O dangling bond (backed by two Al) with F in place of the O near the interface of amorphous Al2O3 on monolayer WSe2, 1.3 angstroms inside the Al2O3 (amorphous) from interface 1 by HISS (remark: one site in one model; shallow levels aren't counted) -> most stable charge state from VBM to CBM of ML WSe2 0.00 e
O_i near the a-HfO2/1L-WSe2 interface, layer: amorphous HfO2, distance from interface 2: 6.8 Å, bonded atoms: 2 Hf + 1 O (charge 0), 3 Hf (charge -2) by HSE06+D3(BJ) (remark: one site in one model; shallow levels aren't counted; its depth differs with its charge) -> most stable charge state from VBM to CBM of ML WSe2 -2 e